Simulation summary

PBE run on orthorhombic Cu₃Ni [Cmmm] finished: density of states within about 0.4 eV of the Fermi level = 0.553 states/eV per atom
PBE+D3(BJ) run on WSTe [R3m], sheet, 2 layers (remark: doubtful) finished: electron affinity = 5.63 eV
r2SCAN+D3(BJ) run on monoclinic ZnCdCl₂Br₂ [Cm], 2D form, 2 layers finished: calculated smallest direct gap = 4.093 eV
PBE run on K2NiF4-type MnSr₂O₄, neutral O self-interstitial (Oᵢ), 28-atom cell finished: net spin moment of the cell = 0.000 μB, largest spin moment on one atom = 2.515 μB
PBE+D3(BJ) run on Hf4Se3Te5 [P3m1], neutral Se interstitial, 36-atom cell finished: largest shift of a host atom = 1.181 Å
PBE run on rhombohedral ordered CdS₀.₅Te₀.₅ [R3m], (112̄0)-oriented surface, 8.9 Å film finished: electron affinity = 4.17 eV
PBE run on rhombohedral NiPtTe₂ [R3m], neutral Te vacancy (V_{Te}) (next to 3 Ni), under +1.5% of biaxial strain in the (0001) plane, 28-atom cell finished: density of states within about 0.4 eV of the Fermi level = 0.535 states/eV per atom
HSE06 run on monoclinic Ge₂BiSbTe₅ [Cm], (010)-oriented surface, 9.2 Å film (remark: doubtful: differences from other cells or methods may come from unequal k-meshes, smearings or other settings) finished: calculated band gap = 0.46 eV
MACE-MPA-0 (machine-learned potential) run on Cs2TeSeO8 [I-4m2] (remark: doubtful: it relaxed to a cell whose proportions differ from the given one's by over 8%) finished: formation energy = -1.06 eV/atom
PET-OMat-S (machine-learned potential) run on SiAl2 [P-3m1], neutral Al-on-Si antisite, 27-atom cell, Al-rich finished: formation energy = -0.13 eV
r2SCAN run on vacancy-ordered double perovskite cesium hexachlorotellurate [Fm3̄m], (111)-oriented surface, 18.1 Å film finished: mean distance to the nearest neighbour = 2.808 Å, distance between the film's outermost nuclei = 15.14 Å, shortest distance between two atoms = 2.547 Å
HSE06@PBE run on trigonal ordered In₀.₅Ga₀.₅N [P3m1], (112̄0)-oriented surface, 8.4 Å film finished: electron affinity = 4.43 eV
PBE run on Co (cobalt), (0001) surface slab, about 12 Å thick, with Ru for the outermost Co finished: net magnetic moment = 0.94 μB/atom
r2SCAN+rVV10 run on monoclinic WTiBi₂O₈ [C2] finished: calculated widest gap near the Fermi level = 2.521 eV, calculated gap between filled and empty levels = 2.521 eV
PBE run on hexagonal ZrHf₅N₆ [P6̄m2], Hf-site W (W_{Hf}) (site 3 of 3), 6.67% W finished: density of states within about 0.4 eV of the Fermi level = 0.266 states/eV per atom
PBE run on SiGeC4N8 [P-43m] (remark: doubtful) finished: mean electron effective mass = 1.15 m_e